Crystal & Case & Theory & Remark & Result \\
\hline
(010) 180° domain wall in orthorhombic Pca21 HfO2 & with the tetragonal pattern reversed and the polar layers shifted by half a cell, strained across the polar axis by 0% along a and +1.5% along b & GGA-PBEsol & not checked against measurements & change in polarization across the wall, with oxygen staying in its cation tetrahedron 104.4 μC/cm² \\
(010) 180° domain wall in orthorhombic Pca21 ZrO2 & under a biaxial strain of -2% in the two directions perpendicular to the polar axis, with the tetragonal pattern kept and the polar layers in register & GGA-PBEsol & not checked against measurements & change in polarization across the wall, with oxygen staying in its cation tetrahedron 122.0 μC/cm² \\
(100) 180° domain wall in orthorhombic Pca21 Hf0.75Ce0.25O2 & with the tetragonal pattern kept and the polar layers shifted by half a cell, cations ordered with one Ce in each 12-atom cell & r²SCAN & not checked against measurements & change in polarization across the wall, with oxygen staying in its cation tetrahedron 92.6 μC/cm² \\
the 180° domain wall on (010) in polar orthorhombic (Pca21) Hf0.5Zr0.5O2 & with the tetragonal pattern reversed and the polar layers in register, which is locally Pbca, cations ordered in planes that alternate along b & GGA-PBEsol & not checked against measurements & change in polarization across the wall, with oxygen staying in its cation tetrahedron 109.1 μC/cm² \\
180° DW on (10-10) in wurtzite-type CuI & IDB* polarity boundary, zigzag orientation & GGA-PBEsol & not checked against measurements & polarisation difference between the two domains separated by the wall 53.7 μC/cm² \\
180° DW parallel to (10-10) in R3c LiNbO3 & X DW, -3% biaxial strain ⊥ P_s & r2SCAN+rVV10 & not checked against measurements & polarisation difference between the two domains separated by the wall 179.8 μC/cm²; expansion across the domain wall 1 pm; largest Bloch-like polar displacement in the wall 0.000 Å \\
(100) 180° DW in the tetragonal phase of PbTiO3 & at +2% biaxial strain perpendicular to the polar axis & r2SCAN+rVV10 & not checked against measurements & polarisation difference between the two domains separated by the wall 165.3 μC/cm²; expansion across the domain wall -1 pm; largest Bloch-like polar displacement in the wall 0.340 Å \\
the 180° domain wall on (10-10) in wurtzite CuBr & the zigzag inversion boundary IDB*, at -3% biaxial strain across the polar axis & r2SCAN+rVV10 & not checked against measurements & polarisation difference between the two domains separated by the wall 69.3 μC/cm² \\
180° DW parallel to (10-10) in R3c LiTaO3 & X DW, +1% biaxial strain ⊥ P_s & r2SCAN+rVV10 & not checked against measurements & polarisation difference between the two domains separated by the wall 116.9 μC/cm²; expansion across the domain wall 1 pm; largest Bloch-like polar displacement in the wall 0.000 Å \\
(110) 180° domain wall in orthorhombic Pca21 Zr0.75Hf0.25O2 & a twin that exchanges a and b, by the operation (b,-a,-c), cations ordered with one Hf in each 12-atom cell & r2SCAN+rVV10 & not checked against measurements & change in polarization across the wall, with oxygen staying in its cation tetrahedron 107.8 μC/cm²; expansion across the domain wall 7 pm \\
the 180° domain wall on (11-20) in wurtzite AgI & the armchair inversion boundary & r2SCAN+rVV10 & not checked against measurements & polarisation difference between the two domains separated by the wall 43.6 μC/cm² \\